| Crystal | Case | Theory | Remark | E_segr vs the same defect in bulk MoSi₂ (<0 = bound) [eV] |
|---|---|---|---|---|
| diffusion of the pair of substitutional Sb and a vacancy on Si sites along the (112)[1-10] symmetric tilt grain boundary in C11b MoSi2 | - | DFT (PBEsol) | not checked against measurements | -3.23 |
| diffusion of the pair of substitutional Cl and a vacancy on Si sites along the coincidence interface of tetragonal MoSi2(110) with β-Si3N4(0001) | matched at 3:1 surface cells, rotated by 29.9°, Si3N4 strained by 3.1% and 2.8% | DFT (r2SCAN) | this method missed its lab check; an idealized interface | -2.43 |
| diffusion of the interstitial N along the coincidence interface of tetragonal MoSi2(110) with N-terminated TiN(111) | matched at 4:9 surface cells, rotated by 0.1°, TiN strained by 0.9% and 0.6% | DFT (PBEsol) | the same calculation in r2SCAN missed its lab check; an idealized interface | -2.87 |